DFT results

Within rev-vdW-DF2, an ordered monolayer of the thiol C6H6S (R-SH → RS* + ½ H2, R = phenyl) on bare Mo(110) surface (packing density 4.77 molecules/nm², 2 per supercell) is found to have a mean number of adsorbate–substrate bonds of 3 per molecule and a mean bond length between adsorbate S and surface Mo of 2.46 Å.